First-principles data

With HSE06 hybrid DFT, we obtain for Y_Hf–La_Hf in monoclinic hafnium oxide (charge -1, spin 1/2, about C1 symmetry, nucleus: Hf with 7 O at 2.04 to 2.22 Å, 3.0 Å from the atom with the most spin) (remark: this charge is never the stable one; the isotropic part lacks core polarization) a ¹⁷⁷Hf A-tensor eigenvalue of smallest magnitude of -6.11 MHz, a hafnium-177 hyperfine interaction tensor eigenvalue with the middle absolute value of -6.43 MHz and a largest-magnitude principal value of the ¹⁷⁷Hf hyperfine tensor of -7.32 MHz.